MgZnO$_{2}$ (R$\bar{3}$m), O vacancy, at the defect's most favorable μ limit by r²SCAN with HSE06 band edges (remark: further charges may be stable) => formation energy with Fermi level at valence band top (charge +2) -3.26 eV, formation energy with Fermi level at valence band top (charge +1) -0.59 eV, formation energy with Fermi level at valence band top (charge 0) 2.33 eV